Computed values

According to DFT-HSE06, RbKCa2Sb2 [P4mm, tetragonal] (remark: doubtful) has an average electron effective mass of 0.24 m0.
According to TASK, Cs2SiCl6 [Fm-3m] has an average electron effective mass of 0.93 m0.
According to AM05, MgLu2GeO6 [R-3, rhombohedral] has an average electron effective mass of 0.38 m0.
At the optPBE-vdW level, Sn3Pt2S8Se2 [P3m1, trigonal] shows an average electron effective mass of 0.50 m0.
According to r2SCAN+D3(BJ), Si3H12GaN [R3m] has an average electron effective mass of 1.15 m0.
According to DFT-r2SCAN, GaPOSeS2 [P1, triclinic] has an average electron effective mass of 0.83 m0.
According to DFT-r2SCAN, LaLu3N2Se2F2 [Cm, monoclinic] (remark: doubtful) has an average electron effective mass of 0.89 m0.
According to HISS, TaNbAs2O10 [Amm2, orthorhombic] (remark: doubtful) has an average electron effective mass of 2.23 m0.
According to DFT-PBEsol, Gd3Sc3TeO12 [R3, rhombohedral] has an average electron effective mass of 1.38 m0.
According to DFT-r2SCAN, BaSb2As2O11 [R-3m, rhombohedral] has an average electron effective mass of 0.37 m0.
At the DFT-r2SCAN level, Zn2CdHgS3Se [Pm] shows an average electron effective mass of 0.12 m0.
At the DFT (LDA) level, Cs4RbCuO2Te [P4/mmm, tetragonal] shows an average electron effective mass of 0.42 m0.
According to optB88-vdW, Ge5STe4 [C2/m, monoclinic] (remark: doubtful) has an average electron effective mass of 0.05 m0.
At the r2SCAN+D3(BJ)-ATM level, Mg2Zn3S2Te3 [Imm2, orthorhombic] shows an average electron effective mass of 0.18 m0.
At the DFT-r2SCAN level, In2Te5 [I4/m, tetragonal] (remark: doubtful) shows an average electron effective mass of 0.32 m0.
At the DFT-r2SCAN level, Cd3SSeTe [Cm, monoclinic] shows an average electron effective mass of 0.11 m0.